| formula | symmetry | theory | calculated lowest direct bandgap including spin-orbit interaction [eV] |
|---|---|---|---|
| BiLa<sub>2</sub>F<sub>11</sub> | Ibam, #72 | DFT (r2SCAN) | 2.25 |
| Sr<sub>4</sub>Sb<sub>2</sub>S | Cmce, #64 | r2SCAN+rVV10 | 1.33 |
| AcIn<sub>2</sub>RbBr<sub>6</sub> | R3, #146 | r2SCAN+rVV10 | 3.51 |
| Hf2ON2 | P1 | DFT (r2SCAN) | 2.52 |
| Cd<sub>2</sub>TlRb<sub>2</sub>F<sub>7</sub> | I4/mmm, #139 | DFT (r2SCAN) | 4.75 |
| W<sub>2</sub>Ra<sub>4</sub>Na<sub>2</sub>O<sub>11</sub> | Amm2, #38 | DFT (r2SCAN) | 3.76 |
| K2UMoO6(IO3)2 | P21/c | DFT (r2SCAN) | 2.23 |
| Bi<sub>3</sub>Ba<sub>6</sub>Sb | P2<sub>1</sub>/c, #14 | r2SCAN+rVV10 | 0.61 |